{"formula": "amorphous In-Ga-Zn oxide (In:Ga:Zn = 2:1:3)", "case": "Ga atom (bonded to 5 O; 3.49 Å from the defect) at interstitial H (charge -1; as H on metal; nearest metals Zn at 1.6 Å, Zn at 1.7 Å, In at 2.9 Å, In at 3.1 Å and Zn at 3.3 Å)", "xc": "LAK on r²SCAN geometries", "remark": "such values missed their lab check; a learned potential made the glass; usually not the lowest form at this charge", "⁷¹Ga quadrupole coupling C_Q (eQV_zz/h) [MHz]": 14.6}
{"formula": "non-crystalline InGaZnO4", "case": "Ga atom (bonded to 5 O; 2.71 Å from the defect) at an O vacancy (charge +2; the missing O was bonded to 1 In, 1 Ga and 1 Zn; nearest metals Ga at 2.3 Å, In at 2.5 Å, Zn at 2.7 Å, Ga at 2.7 Å and Ga at 3.2 Å)", "xc": "LAK on r²SCAN geometries", "remark": "such values missed their lab check; a learned potential made the glass", "⁷¹Ga quadrupole coupling C_Q (eQV_zz/h) [MHz]": 16.3}
{"formula": "amorphous In-Ga-Zn oxide (In:Ga:Zn = 5:1:3)", "case": "Ga atom (bonded to 5 O; 2.60 Å from the defect) at an O vacancy (charge 0; the missing O was bonded to 3 In and 1 Ga; nearest metals In at 2.0 Å, In at 2.1 Å, In at 2.3 Å, Ga at 2.6 Å and In at 3.5 Å)", "xc": "LAK on r²SCAN geometries", "remark": "such values missed their lab check; a learned potential made the glass; it may ionize in a larger cell", "⁷¹Ga quadrupole coupling C_Q (eQV_zz/h) [MHz]": 24.2}
{"formula": "amorphous In-Ga-Zn oxide (In:Ga:Zn = 3:2:1)", "case": "Ga atom (bonded to 4 O; 3.20 Å from the defect) at interstitial H (charge -1; as H on metal; nearest metals In at 1.7 Å, Zn at 2.8 Å, In at 3.1 Å, Ga at 3.2 Å and Ga at 3.2 Å)", "xc": "HSE06 on r²SCAN geometries", "remark": "such values missed their lab check; a learned potential made the glass; usually not the lowest form at this charge", "⁷¹Ga quadrupole coupling C_Q (eQV_zz/h) [MHz]": 16.7}
{"formula": "a-GaZnO (Ga:Zn = 5:1)", "case": "Ga atom (bonded to 4 O at 1.82 to 1.97 Å), sample 1, generated by quenching, no defect introduced", "xc": "LAK on r²SCAN geometries", "remark": "such values missed their lab check; a learned potential made the glass", "⁷¹Ga quadrupole coupling C_Q (eQV_zz/h) [MHz]": 21.4}
{"formula": "amorphous Ga2O3", "case": "Ga atom (bonded to 6 O; 3.77 Å from the defect) at interstitial H (charge -1; as H on metal; nearest metals Ga at 1.6 Å, Ga at 2.1 Å, Ga at 2.8 Å, Ga at 2.8 Å and Ga at 3.5 Å)", "xc": "LAK on r²SCAN geometries", "remark": "such values missed their lab check; a learned potential made the glass; usually not the lowest form at this charge; the sign means little, as η is near 1", "⁷¹Ga quadrupole coupling C_Q (eQV_zz/h) [MHz]": -18.3}
{"formula": "amorphous multicomponent oxide with In, Ga and Zn cations in a mole ratio of 2:2:1", "case": "Ga atom (bonded to 4 O; to 5 O without the defect; 2.52 Å from the defect) at interstitial H (charge +1; as a hydroxyl; nearest metals Ga at 2.5 Å, In at 2.7 Å, Ga at 2.8 Å, Zn at 2.8 Å and In at 2.9 Å)", "xc": "HSE06 on r²SCAN geometries", "remark": "such values missed their lab check; a learned potential made the glass", "⁷¹Ga quadrupole coupling C_Q (eQV_zz/h) [MHz]": 16.6}
{"formula": "amorphous multicomponent oxide with In, Ga and Zn cations in a mole ratio of 2:3:1", "case": "Ga atom (bonded to 5 O; 3.41 Å from the defect) at interstitial H (charge +1; as a hydroxyl; nearest metals Ga at 2.4 Å, Ga at 2.7 Å, In at 2.7 Å, Zn at 2.8 Å and Ga at 2.9 Å)", "xc": "DFT-r2SCAN", "remark": "such values missed their lab check; a learned potential made the glass", "⁷¹Ga quadrupole coupling C_Q (eQV_zz/h) [MHz]": 17.8, "electric field gradient asymmetry parameter": 0.51}
{"formula": "amorphous multicomponent oxide with In, Ga and Zn cations in a mole ratio of 1:4:1", "case": "Ga atom (bonded to 4 O at 1.81 to 1.85 Å), sample 2, generated by quenching, no defect introduced", "xc": "HSE06 on r²SCAN geometries", "remark": "such values missed their lab check; a learned potential made the glass", "⁷¹Ga quadrupole coupling C_Q (eQV_zz/h) [MHz]": 15.4}
{"formula": "amorphous multicomponent oxide with In, Ga and Zn cations in a mole ratio of 2:1:1", "case": "Ga atom (bonded to 4 O; 3.86 Å from the defect) at an O vacancy (charge 0; the missing O was bonded to 1 In, 1 Ga and 1 Zn; nearest metals Zn at 1.5 Å, Ga at 1.7 Å, In at 2.1 Å, Ga at 2.9 Å and Zn at 3.5 Å)", "xc": "HSE06 on r²SCAN geometries", "remark": "such values missed their lab check; a learned potential made the glass; the sign means little, as η is near 1", "⁷¹Ga quadrupole coupling C_Q (eQV_zz/h) [MHz]": 19.9}
{"formula": "amorphous multicomponent oxide with In, Ga and Zn cations in a mole ratio of 4:1:1", "case": "Ga atom (bonded to 4 O at 1.81 to 1.91 Å), sample 2, generated by quenching, no defect introduced", "xc": "LAK on r²SCAN geometries", "remark": "such values missed their lab check; a learned potential made the glass", "⁷¹Ga quadrupole coupling C_Q (eQV_zz/h) [MHz]": 17.3}
{"formula": "amorphous In-Ga oxide (In:Ga = 1:1)", "case": "Ga atom (bonded to 5 O; 3.51 Å from the defect) at an O vacancy (charge 0; the missing O was bonded to 3 In and 1 Ga; nearest metals Ga at 1.7 Å, In at 2.0 Å, In at 2.5 Å, In at 2.7 Å and In at 3.2 Å)", "xc": "LAK on r²SCAN geometries", "remark": "such values missed their lab check; a learned potential made the glass; it may ionize in a larger cell", "⁷¹Ga quadrupole coupling C_Q (eQV_zz/h) [MHz]": 18.3}
{"formula": "amorphous multicomponent oxide with In, Ga and Zn cations in a mole ratio of 1:1:4", "case": "Ga atom (bonded to 4 O; 3.35 Å from the defect) at an O vacancy holding one H (charge +1; as H on metal; the missing O was bonded to 4 Zn; nearest metals Zn at 1.9 Å, Zn at 2.1 Å, Zn at 2.4 Å, Zn at 2.8 Å and Zn at 2.9 Å)", "xc": "LAK on r²SCAN geometries", "remark": "such values missed their lab check; a learned potential made the glass", "⁷¹Ga quadrupole coupling C_Q (eQV_zz/h) [MHz]": 15.0}
{"formula": "amorphous In-Ga-Zn oxide (In:Ga:Zn = 1:2:1)", "case": "Ga atom (bonded to 4 O; to 5 O without the defect; 2.35 Å from the defect) at an O vacancy holding two H (charge 0; as two H on metals; the missing O was bonded to 1 Ga and 3 Zn; nearest metals Zn at 1.7 Å, Zn at 1.9 Å, Zn at 1.9 Å, Ga at 2.4 Å and In at 3.5 Å)", "xc": "HSE06 on r²SCAN geometries", "remark": "such values missed their lab check; a learned potential made the glass; includes a lasting rearrangement of the glass", "⁷¹Ga quadrupole coupling C_Q (eQV_zz/h) [MHz]": 23.7}
{"formula": "amorphous In-Ga oxide (In:Ga = 1:2)", "case": "Ga atom (bonded to 4 O at 1.82 to 1.92 Å) (the lower in coupling of 2 such), defect-free, quenched sample 2", "xc": "r²SCAN with semicore states", "remark": "such values missed their lab check; a learned potential made the glass", "⁷¹Ga quadrupole coupling C_Q (eQV_zz/h) [MHz]": -13.3}
{"formula": "amorphous In-Ga oxide (In:Ga = 2:1)", "case": "Ga atom (bonded to 4 O; 3.44 Å from the defect) at an O vacancy (charge +2; the missing O was bonded to 3 In and 1 Ga; nearest metals In at 2.1 Å, Ga at 2.1 Å, In at 2.4 Å, In at 2.7 Å and Ga at 3.1 Å)", "xc": "HSE06 on r²SCAN geometries", "remark": "such values missed their lab check; a learned potential made the glass", "⁷¹Ga quadrupole coupling C_Q (eQV_zz/h) [MHz]": 29.1}
{"formula": "amorphous Ga-Zn oxide (Ga:Zn = 1:1)", "case": "Ga atom (bonded to 4 O at 1.80 to 1.86 Å) (the lower in coupling of 2 such), defect-free, quenched sample 1", "xc": "HSE06 on r²SCAN geometries", "remark": "such values missed their lab check; a learned potential made the glass", "⁷¹Ga quadrupole coupling C_Q (eQV_zz/h) [MHz]": -19.0}
{"formula": "amorphous multicomponent oxide with In, Ga and Zn cations in a mole ratio of 1:1:2", "case": "Ga atom (bonded to 4 O at 1.82 to 1.86 Å), sample 2, generated by quenching, no defect introduced", "xc": "r²SCAN with semicore states", "remark": "such values missed their lab check; a learned potential made the glass", "⁷¹Ga quadrupole coupling C_Q (eQV_zz/h) [MHz]": 19.2}
{"formula": "amorphous multicomponent oxide with In, Ga and Zn cations in a mole ratio of 1:3:6", "case": "Ga atom (bonded to 4 O at 1.81 to 1.95 Å), sample 4, generated by quenching, no defect introduced", "xc": "DFT-r2SCAN", "remark": "such values missed their lab check; a learned potential made the glass", "⁷¹Ga quadrupole coupling C_Q (eQV_zz/h) [MHz]": 24.6, "electric field gradient asymmetry parameter": 0.28}
{"formula": "amorphous multicomponent oxide with In, Ga and Zn cations in a mole ratio of 1:3:2", "case": "Ga atom (bonded to 4 O; 3.43 Å from the defect) at an O vacancy (charge +2; the missing O was bonded to 1 In, 1 Ga and 1 Zn; nearest metals Zn at 2.4 Å, In at 2.9 Å, Ga at 3.2 Å, Ga at 3.3 Å and Ga at 3.4 Å)", "xc": "LAK on r²SCAN geometries", "remark": "such values missed their lab check; a learned potential made the glass", "⁷¹Ga quadrupole coupling C_Q (eQV_zz/h) [MHz]": -13.4}
{"formula": "a-InGaO (In:Ga = 1:5)", "case": "Ga atom (neighbours O at 1.83, 1.83, 1.90 and 1.93 Å; nearest metal Ga at 2.82 Å; 3.17 Å from the defect) at interstitial H (charge +1; as a hydroxyl; nearest metals Ga at 2.5 Å, Ga at 2.5 Å, Ga at 2.7 Å, Ga at 2.8 Å and Ga at 3.1 Å)", "xc": "LAK on r²SCAN geometries", "remark": "such values missed their lab check; a learned potential made the glass", "⁷¹Ga quadrupole coupling C_Q (eQV_zz/h) [MHz]": 22.9, "electric field gradient asymmetry parameter": 0.35}